Crystal & System & Functional & Remark & Segregation energy at the most favorable site relative to the corresponding bulk CoSi$_{2}$ site, negative if segregating [eV] \\
\hline
W substituting for Co at the Σ11 (113)[1-10] symmetric tilt grain boundary in fluorite CoSi2 & 1.07 solute atoms per nm² & DFT (r2SCAN) & not checked against measurements & -1.88 \\